DFT results

Formula	Space group	System	Theory	Lower vibrational energy ħω of N perpendicular to the migration path (host atoms fixed) [meV]	Upper local-mode energy ħω_⊥ of nitrogen transverse to the path (frozen host) [meV]
Mo2C	Pbcn	N diffusing interstitially, stable site: N on an C site with the C kicked out, topmost saddle for [001] hopping, N next to 4 Mo	r²SCAN	50	107